Simulation summary

CsNi3Ge4 [R-3m] by DFT (PBEsol) => density 6.45 g/cm³, energy above competing phases 88 meV/atom, states at Fermi level 0.52 per eV per atom
Ti5Nb3SnO [C2221], (041) surface by DFT (PBEsol) => surface energy 2.17 J/m2
BiBO3 [P212121] by DFT (r2SCAN) => electron self-trapping energy 0.66 eV, depth of the self-trapped electron's level 2.41 eV, depth of the level of an electron self-trapped on Bi 2.41 eV
Zr8Sn15TcO47F [P1] by DFT (r2SCAN) => density 6.38 g/cm³, energy above competing phases 116 meV/atom, cohesive energy 5.65 eV/atom